amorphous Al2O3 with 7.2 OH per 100 Å² of surface, GaCl3 adsorbed on a full inhibitor layer of (dimethylamino)trimethylsilane (bound by SiMe3(NMe2) + H* → SiC3H9* + C2H7N; 2.7 per nm²), A = 1.11 nm² per cell by rev-vdW-DF2//r2SCAN+rVV10 (remark: not checked against measurements; one patch of a glass that a learned potential made; the slab has a lower form) -> molecular adsorption energy (negative if bound) -1.05 eV
clean (100) surface of TiN, (benzene)(1,3-cyclohexadiene)ruthenium adsorbed on a full inhibitor layer of acetylacetone (enol) (bound by Hacac → C5H7O2* + ½ H2; 3.4 per nm²), less one molecule per cell,, A = 1.78 nm² per cell by rev-vdW-DF2//r2SCAN+rVV10 (remark: not checked against measurements; its electronic state is in doubt) -> molecular adsorption energy (negative if bound) -0.52 eV
amorphous SiO2 with 4.1 OH per 100 Å² of surface, isopropoxodimethylaluminium adsorbed on a full inhibitor layer of bis(dimethylamino)dimethylsilane (bound by SiMe2(NMe2)2 + H* → SiC4H12N* + C2H7N; 2.1 per nm²), less one molecule per cell,, A = 1.45 nm² per cell by HSE06-D3(BJ)//r2SCAN+rVV10 (remark: not checked against measurements; one patch of a glass that a learned potential made; the reference layer relaxed to a lower form; the slab has a lower form) -> molecular adsorption energy (negative if bound) -1.60 eV
bare Ru(0001), bis(cyclopentadienyl)ruthenium adsorbed on a full inhibitor layer of bis(dimethylamino)dimethylsilane (bound by SiMe2(NMe2)2 → SiC6H17N2* + ½ H2; 1.9 per nm²), less one molecule per cell,, 1.57 nm² cell by r2SCAN+rVV10 (remark: not checked against measurements; it binds more strongly between the inhibitors) -> molecular adsorption energy (negative if bound) -1.05 eV